Computed values

1. 3R β-CuCNS [R3m], Sb substitutional on S (SbS), 1 of 8 replaced: PET-MAD-S 1.6 (machine-learned potential) substitutional energy 1.66 eV